Simulation summary

At the rev-vdW-DF2//r2SCAN+rVV10 level, the reaction Cl* + H* → HCl(g) (recombinative desorption; both atoms leave one Si atom) with both atoms from the first of two neighbouring top atoms that aren't dimerised (SiH-Cl and SiH-H) on otherwise H-covered Si(001)-2×1 with its in-plane lattice constant strained by +3.0% (periodic surface cell, 2.51 nm²) (remark: r2SCAN+rVV10 missed its lab check on barriers) shows a forward activation energy of 2.49 eV and an energy barrier of the reverse surface reaction, from adsorbed products of 0.45 eV.
According to optB88-vdW//r2SCAN+rVV10, the reaction O-H* + Ru(C6H6)(chd) → O-Ru(chd)(C6H6·H)* (Ru(C6H6)(chd) = (benzene)(1,3-cyclohexadiene)ruthenium) on methylated amorphous SiO2 (a model of SiOCH), with 2.8 Si-CH3 and 1.4 OH per nm² (1.45 nm² cell) (remark: r2SCAN+rVV10 missed its lab check on barriers; a higher saddle may lie on the way; a lower path may exist; one patch of a glass that a learned potential made; the slab may have a lower form) has an energy barrier with respect to the adsorbed state of 1.44 eV and a ΔE_TS (vs. separated reactants) of 0.47 eV.